{"compound": "hydroxylated anatase TiO2 (001) facet with 4.7 singly coordinated OH groups per nm²", "system": "surface Ti atom (bonded to 5 O, and to O of the adsorbate; 1.6 Å below the adsorbate-free surface's top heavy atom) beside intact adsorbed iPrOH, coverage 0.78 per nm²", "method": "PBEsol ΔSCF on r2SCAN+rVV10 geometries", "remark": "the real surface's full reconstruction is left out; less sure for a transition metal in a compound", "Ti 2p3/2 relative binding energy (substrate line set to zero) [eV]": 0.02}
{"compound": "clean TiN(100) surface", "system": "surface Ti atom (bonded to 5 N, and to C of the adsorbate; 0.1 Å below the adsorbate-free surface's top heavy atom; one of 2 alike) beside intact adsorbed CoCp(CO)2, coverage 0.86 per nm²", "method": "r2SCAN ΔSCF on r2SCAN+rVV10 geometries", "remark": "its lab check passed, but had no case like this; partly dissociated, with a bond stretched by over 18%", "Ti 2p3/2 relative binding energy (substrate line set to zero) [eV]": 0.13, "initial-state part of BE(Ti 2p3/2) − BE(substrate Ti 2p3/2) [eV]": 0.17, "Ti 2p3/2 core-level shift from the substrate line (final-state part only) [eV]": -0.04}
{"compound": "bare C54-phase TiSi2(001)", "system": "surface Ti atom (bonded to H and 8 Si, and to C and Al of the adsorbate; 0.1 Å above the adsorbate-free surface's top heavy atom) beside reacted AlMe2Cl (inserted into a surface bond), coverage 0.64 per nm²", "method": "r2SCAN ΔSCF on r2SCAN+rVV10 geometries", "remark": "its lab check passed, but had no case like this; the thin slab distorts; the surface is metastable, as it has a lower form; other products may be lower", "Ti 2p3/2 relative binding energy (substrate line set to zero) [eV]": 0.69, "initial-state part of BE(Ti 2p3/2) − BE(substrate Ti 2p3/2) [eV]": 1.11, "Ti 2p3/2 core-level shift from the substrate line (final-state part only) [eV]": -0.42}
{"compound": "clean amorphous InGaZnO4", "system": "Ti atom (bonded to 4 Cl, and to 2 O of the surface) of intact adsorbed TiCl4, coverage 0.86 per nm²", "method": "HSE06 ΔSCF on r2SCAN+rVV10 geometries", "remark": "not checked against measurements; one small patch, and a learned potential made the glass; less sure, as electrons probably drifted into a level that the hole pulls down; less sure for a transition metal in a compound", "Ti 2p3/2 BE shift from Ti with 4 bonded Cl neighbors in TiCl4 vapor [eV]": -0.59}